{"compound": "CuAlSi2As4", "space_group": "I-4", "system": "temperature: 300, mass of: Cu, mass: 27.0", "method": "Boltzmann equation in the hybrid HSE06, with Cu's mass set to 27", "mean lattice thermal conductivity at 300 K by the Boltzmann equation in HSE06, with one element's mass changed [W/(m K)]": 50.36, "lattice thermal conductivity in its best direction at 300 K by the Boltzmann equation in HSE06, with one element's mass changed [W/(m K)]": 51.98, "lattice thermal conductivity in its worst direction at 300 K by the Boltzmann equation in HSE06, with one element's mass changed [W/(m K)]": 47.11, "ratio of the best direction's lattice thermal conductivity to the worst's at 300 K by the Boltzmann equation in HSE06, with one element's mass changed": 1.10, "mean lattice thermal conductivity with one isotope of each element at 300 K by the Boltzmann equation in HSE06, with one element's mass changed [W/(m K)]": 50.61, "mean width of the phonons, as a share of their frequency, at 300 K by the Boltzmann equation in HSE06, with one element's mass changed [%]": 0.51}
{"compound": "LaYO2(O2)", "space_group": "Cm", "system": "temperature: 300, mass of: Y, mass: 138.9", "method": "Boltzmann equation in the hybrid HSE06, with Y's mass set to 138.9", "mean lattice thermal conductivity at 300 K by the Boltzmann equation in HSE06, with one element's mass changed [W/(m K)]": 7.08, "lattice thermal conductivity in its best direction at 300 K by the Boltzmann equation in HSE06, with one element's mass changed [W/(m K)]": 8.03, "lattice thermal conductivity in its worst direction at 300 K by the Boltzmann equation in HSE06, with one element's mass changed [W/(m K)]": 5.84, "ratio of the best direction's lattice thermal conductivity to the worst's at 300 K by the Boltzmann equation in HSE06, with one element's mass changed": 1.38, "mean lattice thermal conductivity with one isotope of each element at 300 K by the Boltzmann equation in HSE06, with one element's mass changed [W/(m K)]": 7.08, "mean width of the phonons, as a share of their frequency, at 300 K by the Boltzmann equation in HSE06, with one element's mass changed [%]": 2.16}
{"compound": "CuBe2AlTe4", "space_group": "I-4", "system": "temperature: 300, mass of: Te, mass: 79.0", "method": "Boltzmann equation in the hybrid HSE06, with Te's mass set to 79", "mean lattice thermal conductivity at 300 K by the Boltzmann equation in HSE06, with one element's mass changed [W/(m K)]": 15.04, "lattice thermal conductivity in its best direction at 300 K by the Boltzmann equation in HSE06, with one element's mass changed [W/(m K)]": 15.38, "lattice thermal conductivity in its worst direction at 300 K by the Boltzmann equation in HSE06, with one element's mass changed [W/(m K)]": 14.34, "ratio of the best direction's lattice thermal conductivity to the worst's at 300 K by the Boltzmann equation in HSE06, with one element's mass changed": 1.07, "mean lattice thermal conductivity with one isotope of each element at 300 K by the Boltzmann equation in HSE06, with one element's mass changed [W/(m K)]": 15.47, "mean width of the phonons, as a share of their frequency, at 300 K by the Boltzmann equation in HSE06, with one element's mass changed [%]": 0.66}
{"compound": "Y2Hf3N6", "space_group": "C2/m", "system": "temperature: 300, mass of: Y, mass: 178.5", "method": "Boltzmann equation in the hybrid HSE06, with Y's mass set to 178.5", "mean lattice thermal conductivity at 300 K by the Boltzmann equation in HSE06, with one element's mass changed [W/(m K)]": 3.97, "lattice thermal conductivity in its best direction at 300 K by the Boltzmann equation in HSE06, with one element's mass changed [W/(m K)]": 4.88, "lattice thermal conductivity in its worst direction at 300 K by the Boltzmann equation in HSE06, with one element's mass changed [W/(m K)]": 3.50, "ratio of the best direction's lattice thermal conductivity to the worst's at 300 K by the Boltzmann equation in HSE06, with one element's mass changed": 1.40, "mean lattice thermal conductivity with one isotope of each element at 300 K by the Boltzmann equation in HSE06, with one element's mass changed [W/(m K)]": 3.97, "mean width of the phonons, as a share of their frequency, at 300 K by the Boltzmann equation in HSE06, with one element's mass changed [%]": 2.94}
{"compound": "LiCu2VS4", "space_group": "P-42m", "system": "temperature: 300, mass of: V, mass: 180.9", "method": "Boltzmann equation in the hybrid HSE06, with V's mass set to 180.9", "mean lattice thermal conductivity at 300 K by the Boltzmann equation in HSE06, with one element's mass changed [W/(m K)]": 7.29, "lattice thermal conductivity in its best direction at 300 K by the Boltzmann equation in HSE06, with one element's mass changed [W/(m K)]": 9.34, "lattice thermal conductivity in its worst direction at 300 K by the Boltzmann equation in HSE06, with one element's mass changed [W/(m K)]": 3.19, "ratio of the best direction's lattice thermal conductivity to the worst's at 300 K by the Boltzmann equation in HSE06, with one element's mass changed": 2.93, "mean lattice thermal conductivity with one isotope of each element at 300 K by the Boltzmann equation in HSE06, with one element's mass changed [W/(m K)]": 7.33, "mean width of the phonons, as a share of their frequency, at 300 K by the Boltzmann equation in HSE06, with one element's mass changed [%]": 2.12}
{"compound": "cristobalite-type BPO4", "space_group": "I-4", "system": "temperature: 300, mass of: P, mass: 74.9", "method": "Boltzmann equation in the hybrid HSE06, with P's mass set to 74.9", "mean lattice thermal conductivity at 300 K by the Boltzmann equation in HSE06, with one element's mass changed [W/(m K)]": 48.49, "lattice thermal conductivity in its best direction at 300 K by the Boltzmann equation in HSE06, with one element's mass changed [W/(m K)]": 53.21, "lattice thermal conductivity in its worst direction at 300 K by the Boltzmann equation in HSE06, with one element's mass changed [W/(m K)]": 39.03, "ratio of the best direction's lattice thermal conductivity to the worst's at 300 K by the Boltzmann equation in HSE06, with one element's mass changed": 1.36, "mean lattice thermal conductivity with one isotope of each element at 300 K by the Boltzmann equation in HSE06, with one element's mass changed [W/(m K)]": 48.62, "mean width of the phonons, as a share of their frequency, at 300 K by the Boltzmann equation in HSE06, with one element's mass changed [%]": 0.72}
{"compound": "BeCo2O4", "space_group": "Fd-3m", "system": "temperature: 300, mass of: Be, mass: 24.3", "method": "Boltzmann equation in the hybrid HSE06, with Be's mass set to 24.3", "mean lattice thermal conductivity at 300 K by the Boltzmann equation in HSE06, with one element's mass changed [W/(m K)]": 64.23, "lattice thermal conductivity in its best direction at 300 K by the Boltzmann equation in HSE06, with one element's mass changed [W/(m K)]": 64.23, "lattice thermal conductivity in its worst direction at 300 K by the Boltzmann equation in HSE06, with one element's mass changed [W/(m K)]": 64.23, "ratio of the best direction's lattice thermal conductivity to the worst's at 300 K by the Boltzmann equation in HSE06, with one element's mass changed": 1.00, "mean lattice thermal conductivity with one isotope of each element at 300 K by the Boltzmann equation in HSE06, with one element's mass changed [W/(m K)]": 64.29, "mean width of the phonons, as a share of their frequency, at 300 K by the Boltzmann equation in HSE06, with one element's mass changed [%]": 0.60}
{"compound": "Be2VBO6", "space_group": "C2", "system": "temperature: 300, grain: 20, mass of: B, mass: 27.0", "method": "Boltzmann equation in the hybrid HSE06, with B's mass set to 27", "mean lattice thermal conductivity at 300 K by the Boltzmann equation in HSE06, with one element's mass changed [W/(m K)]": 21.72, "lattice thermal conductivity in its best direction at 300 K by the Boltzmann equation in HSE06, with one element's mass changed [W/(m K)]": 24.66, "lattice thermal conductivity in its worst direction at 300 K by the Boltzmann equation in HSE06, with one element's mass changed [W/(m K)]": 17.51, "ratio of the best direction's lattice thermal conductivity to the worst's at 300 K by the Boltzmann equation in HSE06, with one element's mass changed": 1.41, "mean lattice thermal conductivity with one isotope of each element at 300 K by the Boltzmann equation in HSE06, with one element's mass changed [W/(m K)]": 21.90, "mean width of the phonons, as a share of their frequency, at 300 K by the Boltzmann equation in HSE06, with one element's mass changed [%]": 1.00}
{"compound": "Au3SbS3", "space_group": "R3c", "system": "temperature: 300, mass of: Au, mass: 108.0", "method": "Boltzmann equation in the hybrid HSE06, with Au's mass set to 108", "mean lattice thermal conductivity at 300 K by the Boltzmann equation in HSE06, with one element's mass changed [W/(m K)]": 1.59, "lattice thermal conductivity in its best direction at 300 K by the Boltzmann equation in HSE06, with one element's mass changed [W/(m K)]": 1.95, "lattice thermal conductivity in its worst direction at 300 K by the Boltzmann equation in HSE06, with one element's mass changed [W/(m K)]": 1.40, "ratio of the best direction's lattice thermal conductivity to the worst's at 300 K by the Boltzmann equation in HSE06, with one element's mass changed": 1.39, "mean lattice thermal conductivity with one isotope of each element at 300 K by the Boltzmann equation in HSE06, with one element's mass changed [W/(m K)]": 1.60, "mean width of the phonons, as a share of their frequency, at 300 K by the Boltzmann equation in HSE06, with one element's mass changed [%]": 1.10}
{"compound": "SrCeCu2O4", "space_group": "C2/m", "system": "temperature: 300, grain: 50, mass of: Sr, mass: 140.0", "method": "Boltzmann equation in the hybrid HSE06, with Sr's mass set to 140", "mean lattice thermal conductivity at 300 K by the Boltzmann equation in HSE06, with one element's mass changed [W/(m K)]": 10.02, "lattice thermal conductivity in its best direction at 300 K by the Boltzmann equation in HSE06, with one element's mass changed [W/(m K)]": 13.04, "lattice thermal conductivity in its worst direction at 300 K by the Boltzmann equation in HSE06, with one element's mass changed [W/(m K)]": 7.91, "ratio of the best direction's lattice thermal conductivity to the worst's at 300 K by the Boltzmann equation in HSE06, with one element's mass changed": 1.65, "mean lattice thermal conductivity with one isotope of each element at 300 K by the Boltzmann equation in HSE06, with one element's mass changed [W/(m K)]": 10.10, "mean width of the phonons, as a share of their frequency, at 300 K by the Boltzmann equation in HSE06, with one element's mass changed [%]": 2.20}